DFT results

compound, symmetry, case, functional, mean outward relaxation of the nearest neighbours around the defect [Å], greatest distance moved by any host atom [Å]
ordered Ba0.5Sr0.5NbO3, Cmmm, "V_O× center (site 2 of 2), 30-atom cell", DFT (PBEsol), -0.016, 0.066
CN3Zr6, R3, "V_N× center (site 1 of 3), 30-atom cell", DFT (PBE), 0.067, 0.085